Calculated properties

## WMoTe4 (Pmn21), sheet, 1 layer
PBE+D3(BJ) results
cleavage energy Ecl: 0.57 J m-2

## SnGeBr₂I₂ (P2/m), 2D sheet, 2 layers
r²SCAN+rVV10 results
cleavage energy Ecl: 0.20 J m-2

## epsilon-indium monoselenide, 2D sheet, 3 layers
PBE+D3(BJ) results
cleavage energy Ecl: 0.31 J m-2

## WMoS₄ (Pmmn), 2D sheet, 1 layer
CHGNet 0.3.0+D3(BJ) (machine-learned potential) results
cleavage energy Ecl: 0.48 J m-2

## antimony telluride (Sb₂Te₃) (R-3m), 2D sheet, 2 layers
MACE-MPA-0+D3(BJ) (machine-learned potential) results
cleavage energy Ecl: 0.51 J m-2

## bismuth bromide (BiBr₃) (P-31m), 2D sheet, 1 layer
MACE-MPA-0+D3(BJ) (machine-learned potential) results
cleavage energy Ecl: 0.14 J m-2

## 1T-HfS2 (P-3m1), sheet, 1 layer
PBE+D3(BJ) results
cleavage energy Ecl: 0.40 J m-2

## SnGeSe₂ (P2₁/m), 2D sheet, 1 layer
DFT (LDA) results
cleavage energy Ecl: 0.43 J m-2